## Ir1 Si1 Y2 [C2, No. 5]
r2SCAN results
lattice constant a: 4.199 Å
lattice constant b: 10.63 Å
lattice constant c: 3.941 Å

## RuAl2 [I4/mmm], Sb substituting for Ru, 1 in 9
r2SCAN results
remark: doubtful
lattice constant a: 3.212 Å
lattice constant c: 8.345 Å

## hexagonal WSi2 [P6222], Co substituting for Si, 1 in 18
r2SCAN results
lattice constant a: 4.627 Å
lattice constant c: 6.479 Å
mean distance from the doped site to its 10 nearest neighbours: 2.555 Å
change in volume per atom: -0.005 %

## bismuth tantalate [P1̄, No. 2], sodium on the tantalum site (NaTa) (site 1 of 2), 1 in 4
r2SCAN results
lattice constant a: 5.325 Å
lattice constant b: 7.989 Å
lattice constant c: 7.604 Å
mean distance from the doped site to its 6 nearest neighbours: 2.320 Å
change in volume per atom: -2.079 %

## antimony triselenide, two-dimensional (2D) nanosheet
PBEsol results
lattice constant a: 4.131 Å
lattice constant b: 12.89 Å
height between the outermost atoms: 3.073 Å

## Ni4 Si4 V3 [Immm, No. 71]
PBEsol results
lattice constant a: 3.604 Å
lattice constant b: 6.248 Å
lattice constant c: 11.74 Å

## RbSe [P31m], K substituting for Rb (site 1 of 2), 1 in 18
r2SCAN results
lattice constant a: 9.315 Å
lattice constant c: 6.249 Å
mean distance from the doped site to its 6 nearest neighbours: 3.378 Å
change in volume per atom: -0.612 %

## Cr1 Ni7 [P4/mmm, No. 123], vanadium on the chromium site, 1 in 4
PBEsol results
remark: doubtful
lattice constant a: 4.917 Å
lattice constant c: 3.457 Å
mean distance from the doped site to its 12 nearest neighbours: 2.453 Å
change in volume per atom: 0.431 %

## CZTS [I4̄2m, No. 121], platinum on the copper site (PtCu), 1 in 10
r2SCAN results
lattice constant a: 5.406 Å
lattice constant c: 10.92 Å
mean distance from the doped site to its 4 nearest neighbours: 2.365 Å
change in volume per atom: 0.633 %

## Ba2CoZnN [P4/mmm], Mg substituting for Zn, 1 in 6
r2SCAN results
lattice constant a: 5.821 Å
lattice constant c: 3.525 Å
mean distance from the doped site to its 10 nearest neighbours: 3.464 Å
change in volume per atom: 0.944 %

## Ge1 Mn2 [P6₃/mmc, No. 194], silicon on the germanium site (SiGe), 1 in 12
PBEsol results
lattice constant a: 4.100 Å
lattice constant c: 4.970 Å
mean distance from the doped site to its 11 nearest neighbours: 2.516 Å
change in volume per atom: -0.613 %

## Pd1 Ti1 Zr1 [P4/nmm, No. 129]
r2SCAN results
lattice constant a: 3.195 Å
lattice constant c: 10.58 Å
density: 7.549 g/cm³
mean distance to the nearest neighbour: 2.788 Å
shortest distance between two atoms: 2.722 Å